TaMoS4 (P-6m2), Cl atom occupying a S lattice site (Cl_S) (next to 3 Mo), 1 in 16
functional: r2SCAN+D3(BJ)
a-axis lattice constant: 3.255 Å
lattice parameter c: 12.12 Å
mean dopant-site bond length (CN = 3): 2.498 Å
ΔV_atom/V_atom: -0.643 %

Sr3MoO6 (R-3), Sc atom occupying a Sr lattice site (Sc_Sr), 1 in 12
functional: HSE
a-axis lattice constant: 9.736 Å
lattice parameter c: 11.34 Å
mean dopant-site bond length (CN = 6): 2.307 Å
ΔV_atom/V_atom: -1.558 %

Mo2VSe6 (Cm)
functional: r2SCAN+D3(BJ)
a-axis lattice constant: 12.77 Å
unit cell dimension b: 3.313 Å
lattice parameter c: 9.937 Å
density: 6.588 g cm⁻³
mean NN distance: 2.495 Å
angle between the a and c axes of the conventional cell: 120.7 deg

V4In2CN (P-3m1)
functional: GGA-PBEsol
a-axis lattice constant: 2.987 Å
lattice parameter c: 13.32 Å
density: 7.410 g cm⁻³
mean NN distance: 2.224 Å
closest atom–atom distance: 1.994 Å

U2SiGeO8 (I-4), N substituting for O (next to 1 Ge), 6.25% N
functional: GGA-PBEsol
a-axis lattice constant: 5.011 Å
lattice parameter c: 10.95 Å
mean dopant–nearest-neighbour distance: 1.801 Å
ΔV_atom/V_atom: -0.848 %

VCr4Al, (101) slab, about 8 Å thick
functional: GGA-PBEsol
a-axis lattice constant: 2.881 Å
unit cell dimension b: 9.165 Å
mean NN distance: 2.334 Å
vertical height h between the lowest and highest atoms: 6.875 Å

Pb7S2Se3Te2 (P-1)
functional: r²SCAN
a-axis lattice constant: 4.396 Å
unit cell dimension b: 7.640 Å
lattice parameter c: 13.19 Å

potassium hexafluoroarsenate (KAsF6) (C2/m)
functional: HSE
a-axis lattice constant: 7.948 Å
unit cell dimension b: 7.786 Å
lattice parameter c: 5.230 Å
density: 2.910 g cm⁻³
mean NN distance: 1.869 Å
angle between the a and c axes of the conventional cell: 126.5 deg

HfRuPtSi2 (I-4m2)
functional: r²SCAN
a-axis lattice constant: 3.945 Å
lattice parameter c: 9.878 Å

sodium calcium pyrophosphate (Na2CaP2O7) (P-1)
functional: GGA-PBEsol
a-axis lattice constant: 5.405 Å
unit cell dimension b: 7.093 Å
lattice parameter c: 8.863 Å

chalcopyrite copper gallium telluride, Sb atom occupying a Ga lattice site (Sb_Ga), 1 in 10
functional: r²SCAN
a-axis lattice constant: 6.065 Å
lattice parameter c: 12.13 Å
mean dopant-site bond length (CN = 4): 2.961 Å
ΔV_atom/V_atom: 2.052 %

Ga8N3P3Sb2 (P1), C atom occupying a N lattice site (C_N) (site 3 of 3), 1 in 6
functional: r²SCAN
a-axis lattice constant: 3.612 Å
unit cell dimension b: 6.979 Å
lattice parameter c: 12.77 Å
mean dopant-site bond length (CN = 4): 1.984 Å
ΔV_atom/V_atom: -0.600 %

BaLa2ZnS5 (I4/mcm), Ca substituting for La, 1 in 8
functional: r²SCAN
a-axis lattice constant: 7.979 Å
lattice parameter c: 13.68 Å
mean dopant-site bond length (CN = 8): 3.023 Å
ΔV_atom/V_atom: -0.692 %

In2GaBAs4 (Pmm2)
functional: r²SCAN
a-axis lattice constant: 3.967 Å
unit cell dimension b: 7.954 Å
lattice parameter c: 5.807 Å

Sc3Rh2Pt (P4/mmm), Ti substituting for Sc (next to 4 Pt and 4 Rh), 3.7% Ti
functional: r²SCAN
remark: doubtful: the k-mesh, or the interpolation on it, may be too coarse
a-axis lattice constant: 3.268 Å
lattice parameter c: 9.483 Å

Ba3Sr4 (I4/mmm), K atom occupying a Sr lattice site (K_Sr) (next to 6 Ba and 8 Sr), 1 in 20
functional: r²SCAN
a-axis lattice constant: 5.031 Å
lattice parameter c: 33.37 Å
mean dopant-site bond length (CN = 14): 4.607 Å
ΔV_atom/V_atom: 0.899 %